DFT results

2H-silver aluminate, N$_\text{O}$, site fraction 1/16 by PBEsol → unit-cell edge length a 2.890 angstrom, cell length c 12.13 angstrom, average distance from the impurity site to the 4 nearest atoms 1.946 angstrom, volume change per atom 0.131 %